Computed values

TaZr4HfN6 in P3m1 by PET-MAD-S 1.6 (machine-learned potential) -> volume 12 Å³/atom